DFT results

crystal	symmetry	theory	remark	formation energy [eV/atom]
Al5N3As2	R3m	r²SCAN	doubtful: it includes the strain energy of another functional's geometry	-0.80